| Crystal | Space group | System | Theory | Remark | Result |
|---|---|---|---|---|---|
| beta-Ga₂O₃ | C2/m | Ga vacancy neighboring Ca replacing Ga | HSE06 | Ca_Ga–v_Ga(-4) may not be converged; Ca_Ga–v_Ga can rearrange into a lower defect; v_Ga can rearrange into a lower defect | binding energy (positive if they attract) (Fermi level at the conduction band's bottom) -0.60 eV |
| alpha-quartz SiO2 | P3221 | N on O's site next to S on O's site | r2SCAN | - | binding energy (positive if they attract) (N_O(0) + S_O(+1) → N_O–S_O(+1)) 1.53 eV; binding energy (positive if they attract) (N_O(0) + S_O(0) → N_O–S_O(0)) 0.24 eV; binding energy (positive if they attract) (N_O(-1) + S_O(0) → N_O–S_O(-1)) 0.22 eV |